Simulation summary

Compound & Space group & Functional & Remark & Formation energy referenced to the I4/mmm phases of ZrPt4Au4 and ZrPt4Hg4 [meV per atom] \\
\hline
ZrPt4Hg3Au & #42 & GGA-PBEsol & doubtful: the cell and its end members may not have kept one structure & 4.234 \\